Computed values

SiGe5N8 in Pm, +1.5% biaxial strain in the (001) plane / DFT (LDA) / average in-plane normal stress (+ tensile, − compressive): 5.468 GPa
BaSrHf2O6 in P4/mmm, -1% biaxial strain in the (001) plane / DFT (PBE) / average in-plane normal stress (+ tensile, − compressive): -3.926 GPa
ordered Sn0.25Ge0.75Se0.75Te0.25 in Pm, (001)-plane biaxial strain: -1.5% / rev-vdW-DF2 / average in-plane normal stress (+ tensile, − compressive): -1.141 GPa
ScAlSi2O7 in C2, under biaxial strain of +1.5% in the (100) plane, other dimensions fixed / DFT (PBE) / average in-plane normal stress (+ tensile, − compressive): 5.071 GPa
ordered Zr0.5Ti0.5O2 in Cmmm, under biaxial strain of +3.6% in the (001) plane, other dimensions fixed / DFT (LDA) / average in-plane normal stress (+ tensile, − compressive): 14.47 GPa
Ti2Ru4IrAl3 in P4mm, -2.4% biaxial strain in the (001) plane, other dimensions held / DFT (PBEsol) / average in-plane normal stress (+ tensile, − compressive): -14.79 GPa
ordered K2LiAs0.5P0.5 in Amm2, (001)-plane biaxial strain: -1.5% / DFT (PBE) / average in-plane normal stress (+ tensile, − compressive): -0.554 GPa
ScCu2AlO4 in C2/m, under biaxial strain of +1.5% in the (001) plane, other dimensions fixed / DFT (PBEsol) / average in-plane normal stress (+ tensile, − compressive): 6.114 GPa
WS3 in Pm-3m, +3% biaxial strain in the (001) plane / DFT (PBEsol) / average in-plane normal stress (+ tensile, − compressive): 6.309 GPa
Zn4WO7 in F-43m, +1% biaxial strain in the (111) plane / DFT (LDA) / average in-plane normal stress (+ tensile, − compressive): 2.453 GPa
ordered Ge0.5Si0.5C in P3m1, (11-20)-plane biaxial strain: +3.6% / DFT (PBEsol) / average in-plane normal stress (+ tensile, − compressive): 16.29 GPa
PtSn4-type IrSn4, (001)-plane biaxial strain: -1.5% / DFT (r2SCAN) / average in-plane normal stress (+ tensile, − compressive): -1.867 GPa
Cs6AuCuO2 in P-6m2, under biaxial strain of +1% in the (0001) plane, other dimensions fixed / DFT (PBEsol) (remark: doubtful) / average in-plane normal stress (+ tensile, − compressive): 0.281 GPa
orthorhombic Ba2LaCu3O7, (001)-plane biaxial strain: +1.5% / DFT (r2SCAN) / average in-plane normal stress (+ tensile, − compressive): 3.873 GPa
fluorite-type CoSi2 in Fm-3m, +1.2% biaxial strain in the (001) plane / PW91 (remark: doubtful) / average in-plane normal stress (+ tensile, − compressive): 2.179 GPa
In2GeHfO7 in Cm, +3% biaxial strain in the (001) plane, other dimensions held / DFT (PBEsol) / average in-plane normal stress (+ tensile, − compressive): 8.334 GPa